With DFT (r2SCAN), we obtain for rhombohedral ZrNb₂C₂ (R3m, no. 160) a density of 7.26 g/cm³, a cohesive energy of 7.45 eV/atom and a states at Fermi level of 0.443 per eV per atom.